Computed values

Ni (space group Fm-3m), F migration by the interstitial mechanism, ferromagnetic, at the highest saddle for diffusion in three dimensions, F next to 6 Ni; RPBE; energy ħω of the lower of the two F modes transverse to the diffusion path (frozen lattice): 47 meV; vibrational quantum of F for the higher of two modes orthogonal to the reaction coordinate (rigid host): 48 meV
CNH(a) → NH(a) + C(a), NiSi2(111), Si termination; harmonic transition-state theory on RPBE//rev-vdW-DF2 (remark: the surface itself rearranges); lg(k_fwd/s⁻¹) at 200 °C: -5.2; lg(k_fwd/s⁻¹) at 300 °C: -2.1; lg(k_fwd/s⁻¹) at 400 °C: 0.1
Si(CH3)3 adsorbed on the Co(0001) surface; optB88-vdW//rev-vdW-DF2 (remark: the same calculation in rev-vdW-DF2 missed its lab check); formation energy referenced to gas-phase CH4, SiH4 and H2: -0.19 eV
reaction Nb(N(CH3)2)5* → Nb(CH3NCH2)(N(CH3)2)4* + H* on Si-terminated NbSi2(10-12); harmonic transition-state theory on r2SCAN+rVV10//rev-vdW-DF2 (remark: the same calculation in rev-vdW-DF2 missed its lab check on barriers); lg(k_fwd/s⁻¹) at 200 °C: 12.2; lg(k_fwd/s⁻¹) at 300 °C: 12.5; lg(k_fwd/s⁻¹) at 400 °C: 12.7; lg(k_rev/s⁻¹) at 300 °C, site-normalised, unit coverages: 6.1; log10 of the reaction probability per gas-surface collision at 300 °C: 0.0
isolated neutral Mg–Au atom pair, Φ = V/V_C, with V_C the bare-nucleus Coulomb repulsion, lowest electronic state found; scalar-relativistic r2SCAN (remark: not checked against measurements); screening function of the repulsive pair potential at 1.2 Å: 0.00423; screening function of the repulsive pair potential at 1.3 Å: 0.00292; screening function of the repulsive pair potential at 1.4 Å: 0.00199; screening function of the repulsive pair potential at 1.5 Å: 0.00132; screening function of the repulsive pair potential at 1.6 Å: 0.000831; screening function of the repulsive pair potential at 1.8 Å: 0.000209
Sn on In's site with added H near the interface of amorphous Al2O3 on amorphous In3GaZn2O8, 0.0 Å into the amorphous Al2O3 from interface 1; r2SCAN (remark: one site in one model; not checked against measurements); H binding energy at fixed charge state q = +1 (free-atom reference, positive = bound): 1.74 eV; hydrogen binding energy (positive when bound, relative to the free atom) for E_F at the top of the valence band of amorphous In3GaZn2O8: 4.32 eV; energy required to remove the H atom to a free atom, with the Fermi level at midgap of amorphous In3GaZn2O8: 3.73 eV; energy released on binding a free H atom, with the Fermi level at the conduction-band minimum of amorphous In3GaZn2O8: 3.14 eV
decomposition of adsorbed Ti(NH3)Cl to adsorbed TiCl and adsorbed NH3 on N/Ti-terminated TiN(100); r2SCAN+rVV10//rev-vdW-DF2 (remark: this method puts whole depositions too far uphill); ΔE_r (each adsorbed species calculated separately): 0.30 eV
aqueous Si-O scission with HF2⁻ as the etching species (Si(OSiH3)F2-OSiH3 cluster for SiO2), microsolvated by 3 additional waters, etchant at 1 mol L⁻¹, second alternative to the lowest-energy path found, associative mechanism; DLPNO-CCSD(T)/CBS//B3LYP-D4 plus ωB97M-V/SMD solvation (remark: this method missed its lab check); ΔG‡(25 °C, largest rise from reactants or any earlier minimum): 39.1 kJ/mol
bare Pt(111), reaction Ru(tmm)(CO)3 → Ru(tmm)(CO)2* + CO* (Ru(tmm)(CO)3 = tricarbonyl(trimethylenemethane)ruthenium) at a full inhibitor layer of acetylacetone (enol) (bound by Hacac → C5H7O2* + ½ H2; 2.4 per nm²), less one molecule per cell,, 1.67 nm² cell; optB88-vdW//r2SCAN+rVV10 (remark: not checked against measurements); ΔE‡ relative to the separated reactants: -1.85 eV; E_TS − E_IS, with the adsorbed state as initial state (IS): 0.23 eV; shift of the transition-state energy by the inhibitor, inhibited less uninhibited surface, each at its best site: 1.18 eV; ΔE_rxn (separated reactants → adsorbed products): -1.82 eV
amorphous ternary oxide containing indium and zinc in a mole ratio of 1 to 2, O atom (bonded to 2 In and 2 Zn; 3.96 Å from the defect) at an O vacancy holding two H (charge 0; as two H on metals; the missing O was bonded to 4 In; nearest metals In at 2.3 Å, In at 2.6 Å, In at 2.6 Å, In at 2.8 Å and Zn at 3.0 Å); r2SCAN (remark: not checked against measurements; a learned potential made the glass; with the core hole its sign may differ); initial-state contribution to the O 1s binding energy shift from the average over O atoms in the defect-free film: 0.21 eV; defect-induced initial-state shift in the O 1s binding energy of the same atom: 0.09 eV
polar orthorhombic (Pca21) Hf0.5Zr0.5O2 with Ge on 3.12% of the cation sites and uncompensated vacancies on 1.56% of the O sites, stress-free, one quasi-random Zr16Hf15GeO63 cell, uniform polarization reversal with oxygen crossing the cation planes, through Pbcm; r2SCAN+rVV10 (remark: this method missed its lab check; real films switch at far lower fields); forward-switching intrinsic E_c, from the steepest gradient of the energy–polarization path: 14.5 MV/cm; E_c (intrinsic, max. path slope, backward): 14.4 MV/cm
an O vacancy near the interface of amorphous Al2O3 on amorphous SiO2, 1.7 Å into the amorphous SiO2 from interface 1, at a site bonded to 2 Si; HSE06 (remark: one site in one model); total spin magnetization in charge state +1: 1 Bohr magnetons; shortest Si-Si distance across the vacancy in charge state +1: 3.86 Å; highest Hirshfeld atomic spin density, on Si, q = +1: 0.66 Bohr magnetons
amorphous InGaZnO_x (In/Ga/Zn molar ratio 2/1/3), Zn atom (bonded to 4 O; to 5 O without the defect; 2.11 Å from the defect) at an O vacancy (charge +2; the missing O was bonded to 1 In, 1 Ga and 2 Zn; nearest metals Zn at 2.1 Å, Zn at 2.1 Å, In at 2.4 Å, Ga at 2.6 Å and In at 3.0 Å); HSE06 on r2SCAN geometries (remark: such values missed their lab check; a learned potential made the glass); ⁶⁷Zn quadrupole coupling constant (C_Q): -26.5 MHz
HfO2/SiO2/Si0.75Ge0.25(001) (channel strained to Si), mean line of the regular Ge atoms inside the Si0.75Ge0.25 in a stack; r2SCAN ΔSCF on HSE06 geometries (remark: one small model of the interface; the alloy is an ordered stand-in); Ge 2p binding energy relative to gas-phase GeH4 (solid referenced to the Si0.75Ge0.25 valence band maximum, gas to the vacuum level): -7.84 eV
amorphous InGaZnO_x (In/Ga/Zn molar ratio 5/1/6), H atom (of a hydroxyl; nearest O at 0.981 and 1.93 Å; its O has In at 2.23 Å (which has 6 O), Zn at 2.29 Å (4 O), In at 2.34 Å (6 O)) at interstitial H (charge -1; as a hydroxyl; nearest metals In at 2.6 Å, In at 2.7 Å, In at 2.7 Å, Zn at 2.8 Å and Ga at 2.9 Å); r2SCAN (remark: such values missed their lab check, which had only other elements; a learned potential made the glass; metals trap two of the electrons, and in HSE06 such forms are almost never as stable as charge +1; includes a lasting rearrangement of the glass); ²H quadrupolar coupling constant (C_Q): 0.248 MHz; quadrupolar asymmetry parameter η_Q: 0.05
V_O near the a-HfO2/a-InGaZn4O7 interface, 1.8 Å into the amorphous InGaZn4O7 from interface 1, total charge +2, reaction: H in the O vacancy + H on a nearby anion → the vacancy + H2; r2SCAN + transition-state theory with a kT/h prefactor (remark: one path at one site in one model; the reactants have a lower arrangement; not checked against measurements); log10(k_f/s⁻¹) with zero-point energy correction at 125 °C: 2.1; log10(k_f/s⁻¹) with zero-point energy correction at 400 °C: 6.7